Calculations on an O atom (bonded to 2 In, 1 Ga and 1 Zn; 3.40 Å from the defect) at an O vacancy (charge 0; the missing O was bonded to 1 In and 2 Zn; nearest metals Zn at 1.8 Å, In at 1.8 Å, Zn at 1.8 Å, In at 3.4 Å and In at 3.4 Å) in amorphous In-Ga-Zn oxide (In:Ga:Zn = 1:3:2) with HSE06 on r2SCAN geometries (remark: such values missed their lab check; a learned potential made the glass) yield a ¹⁷O QCC (C_Q) of -2.46 MHz.
Calculations on an O atom (bonded to 1 Ga and 2 Zn; 3.59 Å from the defect) at an O vacancy (charge 0; the missing O was bonded to 2 In and 1 Ga; nearest metals In at 1.5 Å, Ga at 1.7 Å, Zn at 2.5 Å, In at 2.7 Å and Ga at 3.0 Å) in amorphous InGaZnO4 of low density (4.75 g/cm³) with LAK on r2SCAN geometries (remark: such values missed their lab check; a learned potential made the glass; includes a lasting rearrangement of the glass; the sign means little, as η is near 1) yield a ¹⁷O QCC (C_Q) of 4.33 MHz.
Calculations on an O atom (bonded to 2 Ga; to 1 In and 2 Ga without the defect; 3.98 Å from the defect) at an O vacancy (charge +2; the missing O was bonded to 1 In and 2 Ga; nearest metals Ga at 1.9 Å, In at 2.2 Å, Ga at 2.3 Å, Ga at 3.2 Å and Ga at 3.3 Å) in amorphous In-Ga oxide (In:Ga = 1:5) with LAK on r2SCAN geometries (remark: such values missed their lab check; a learned potential made the glass) yield a ¹⁷O QCC (C_Q) of -5.33 MHz.
With HSE06 on r2SCAN geometries, we obtain for an O atom (bonded to 3 Ga; 2.92 Å from the defect) at an O vacancy holding one H (charge -1; as H on metal; the missing O was bonded to 1 In and 2 Ga; nearest metals Ga at 1.7 Å, In at 2.0 Å, Ga at 3.0 Å, Ga at 3.5 Å and Ga at 3.5 Å) in a-In-Ga-O (cation ratio In:Ga = 1:1) (remark: such values missed their lab check; a learned potential made the glass; it may ionize in a larger cell; metals trap two of the electrons, and in HSE06 such forms are almost never as stable as charge +1; includes a lasting rearrangement of the glass) a ¹⁷O QCC (C_Q) of 4.14 MHz.
With LAK on r2SCAN geometries, we obtain for an O atom (bonded to 2 In and 1 Zn; 3.35 Å from the defect) at an O vacancy holding one H (charge -1; as H on metal; the missing O was bonded to 1 In, 1 Ga and 2 Zn; nearest metals Ga at 1.5 Å, Zn at 1.9 Å, In at 2.0 Å, Zn at 2.7 Å and Zn at 2.8 Å) in amorphous mixed oxide of indium, gallium and zinc in the atomic proportions 5:1:6 (remark: such values missed their lab check; a learned potential made the glass; it may ionize in a larger cell; metals trap two of the electrons, and in HSE06 such forms are almost never as stable as charge +1) a ¹⁷O QCC (C_Q) of 4.05 MHz.
Calculations on an O atom (bonded to 1 Ga and 3 Zn at 1.90 to 2.03 Å) in a-Ga-Zn-O (cation ratio Ga:Zn = 1:1) (defect-free, melt-quenched sample 3) with LAK on r2SCAN geometries (remark: such values missed their lab check; a learned potential made the glass) yield a ¹⁷O QCC (C_Q) of 2.84 MHz.
With r2SCAN meta-GGA, we obtain for an O atom (bonded to 4 Zn; 3.89 Å from the defect) at interstitial H (charge -1; as a hydroxyl; nearest metals Ga at 2.4 Å, Zn at 2.6 Å, Zn at 2.7 Å, Zn at 2.8 Å and Zn at 2.8 Å) in a-Ga-Zn-O (cation ratio Ga:Zn = 1:5) (remark: such values missed their lab check; a learned potential made the glass; metals trap two of the electrons, and in HSE06 such forms are almost never as stable as charge +1; includes a lasting rearrangement of the glass) a ¹⁷O QCC (C_Q) of -2.20 MHz and an asymmetry parameter of the nuclear quadrupole interaction of 0.41.
With r2SCAN meta-GGA, we obtain for an O atom (bonded to 2 In and 1 Ga; 2.50 Å from the defect) at interstitial H (charge -1; as a hydroxyl; nearest metals In at 2.5 Å, Ga at 2.7 Å, In at 2.8 Å, In at 2.8 Å and In at 3.1 Å) in amorphous In-Ga oxide (In:Ga = 3:1) (remark: such values missed their lab check; a learned potential made the glass; metals trap two of the electrons, and in HSE06 such forms are almost never as stable as charge +1) a ¹⁷O QCC (C_Q) of 4.20 MHz and an asymmetry parameter of the nuclear quadrupole interaction of 0.26.
Calculations on an O atom (bonded to 2 In and 2 Ga at 1.85 to 2.45 Å) in amorphous mixed oxide of indium, gallium and zinc in the atomic proportions 3:1:1 (defect-free, melt-quenched sample 5) with LAK on r2SCAN geometries (remark: such values missed their lab check; a learned potential made the glass; the sign means little, as η is near 1) yield a ¹⁷O QCC (C_Q) of -2.75 MHz.
Calculations on an O atom (bonded to 4 In at 2.03 to 2.32 Å) in a-In-Zn-O (cation ratio In:Zn = 1:1) (defect-free, melt-quenched sample 6) with LAK on r2SCAN geometries (remark: such values missed their lab check; a learned potential made the glass) yield a ¹⁷O QCC (C_Q) of -4.27 MHz.
Calculations on an O atom (bonded to 3 In and 1 Zn; 3.74 Å from the defect) at an O vacancy (charge 0; the missing O was bonded to 4 In; nearest metals In at 1.7 Å, In at 2.4 Å, In at 2.5 Å, In at 2.8 Å and Zn at 3.7 Å) in a-In-Zn-O (cation ratio In:Zn = 2:1) with LAK on r2SCAN geometries (remark: such values missed their lab check; a learned potential made the glass; includes a lasting rearrangement of the glass) yield a ¹⁷O QCC (C_Q) of -2.05 MHz.
Calculations on an O atom (bonded to 3 In; 2.88 Å from the defect) at interstitial H (charge -1; as H on metal; nearest metals In at 1.9 Å, In at 2.1 Å, Ga at 2.3 Å, Ga at 2.6 Å and In at 2.8 Å) in amorphous mixed oxide of indium, gallium and zinc in the atomic proportions 10:1:1 with LAK on r2SCAN geometries (remark: such values missed their lab check; a learned potential made the glass; usually not the lowest form at this charge) yield a ¹⁷O QCC (C_Q) of 4.49 MHz.
Calculations on an O atom (bonded to 3 In and 1 Ga; 1.71 Å from the defect) at an O vacancy (charge +2; the missing O was bonded to 2 In and 1 Ga; nearest metals In at 2.0 Å, In at 2.1 Å, Ga at 2.4 Å, In at 2.9 Å and Ga at 3.4 Å) in a-In-Ga-O (cation ratio In:Ga = 2:1) with r2SCAN meta-GGA (remark: such values missed their lab check; a learned potential made the glass; includes a lasting rearrangement of the glass; the sign means little, as η is near 1) yield a ¹⁷O QCC (C_Q) of -1.46 MHz and an asymmetry parameter of the nuclear quadrupole interaction of 0.99.
With LAK on r2SCAN geometries, we obtain for an O atom (neighbours Zn at 1.93 Å (which has 4 O), Zn at 1.97 Å (4 O), Zn at 1.98 Å (4 O), In at 2.40 Å (5 O); 3.06 Å from the defect) at an O vacancy (charge 0; the missing O was bonded to 3 In and 1 Zn; nearest metals Zn at 1.7 Å, In at 2.0 Å, In at 2.2 Å, In at 2.8 Å and Zn at 3.0 Å) in amorphous mixed oxide of indium, gallium and zinc in the atomic proportions 5:1:3 (remark: such values missed their lab check; a learned potential made the glass; it may ionize in a larger cell) a ¹⁷O QCC (C_Q) of 5.02 MHz and an asymmetry parameter of the nuclear quadrupole interaction of 0.51.
With HSE06 on r2SCAN geometries, we obtain for an O atom (bonded to 3 Ga; 3.33 Å from the defect) at an O vacancy (charge +2; the missing O was bonded to 3 Ga; nearest metals Ga at 1.6 Å, Ga at 2.5 Å, Ga at 2.7 Å, Ga at 3.2 Å and Ga at 3.3 Å) in amorphous Ga2O3 (remark: such values missed their lab check; a learned potential made the glass) a ¹⁷O QCC (C_Q) of 5.94 MHz.
With HSE06 on r2SCAN geometries, we obtain for an O atom (bonded to 1 Ga and 2 Zn; 3.56 Å from the defect) at interstitial H (charge -1; as H on metal; nearest metals Zn at 1.7 Å, Ga at 1.7 Å, Ga at 2.7 Å, Zn at 2.8 Å and Zn at 3.1 Å) in a-Ga-Zn-O (cation ratio Ga:Zn = 1:2) (remark: such values missed their lab check; a learned potential made the glass; usually not the lowest form at this charge) a ¹⁷O QCC (C_Q) of 5.23 MHz.